Calculated properties

Crystal & Space group & Functional & Result \\
\hline
trigonal LaPdSbO$_{6}$ & P312 & r²SCAN & calculated electronic band gap 2.22 eV \\
PrPtSb & P63mc & r²SCAN & electrical resistivity along the a axis at 300 K 46 uOhm cm; c-axis resistivity at 300 K 120 uOhm cm \\